unmodified copper (111), ordered monolayer of the phosphonic acid C12H27O3P (R-PO(OH)2 → RPO3H* + ½ H2, R = dodecyl), grafting density 5.21 molecules/nm², 2 per simulation cell
functional: rev-vdW-DF2
remark: not checked against measurements
SAM formation energy per molecule vs the unfunctionalized surface and gas-phase precursor (negative if exothermic): -2.23 eV
areal reaction energy ΔE/A (uncoated surface and gas as reference, ΔE < 0 favorable): -11.6 eV/nm²
substrate work function before coating: 5.07 eV

N_O defect in a-In-Ga-Zn-O with a cation ratio of In:Ga:Zn = 10:1:1, O site with d(O–Zn) = 2.03 Å and d(O–In) = 2.13, 2.16, 2.37 Å in the defect-free cell, ε_F at CBM, μ = ½E(N2) and ½E(O2)
functional: DD-PBE0
remark: a learned potential made the glass; not checked against measurements, and a related check on crystals missed; one site in one model
defect formation energy E^f[X^q] for q = -1: 3.61 eV